Calculated properties

We ran DFT (PBEsol) on CoNiCuAl3 (Pm) (biaxial ε∥ = -1.5%, (010) plane) and found that its average volume per atom is 12 Å³ per atom.
When NbMoN2 (P3m1) is calculated with DFT (PBE), the average volume per atom is 10 Å³ per atom.
When Li2Mg4CoAu (R-3m) (under uniaxial strain of -1.2% in the [0001] direction) is calculated with MACE-MPA-0 (machine-learned potential), the average volume per atom is 17 Å³ per atom.
When BiTaSe4 (Cm) is calculated with PET-OMat-S (machine-learned potential), the average volume per atom is 30 Å³ per atom.
We ran PET-OMAD-S (machine-learned potential) on Ti4VCN4 (Immm) and found that its average volume per atom is 9 Å³ per atom.
When SnSi3 (P3m1) is calculated with GFN1-xTB (tight binding), the average volume per atom is 24 Å³ per atom.
We ran PET-OMAD-S (machine-learned potential) on Sn2SSe (R-3m) (-3% biaxial strain in the (10-10) plane) and found that its average volume per atom is 24 Å³ per atom.
We ran DFT-LDA on Bi5SbSe4Te5 (Cm) and found that its average volume per atom is 30 Å³ per atom.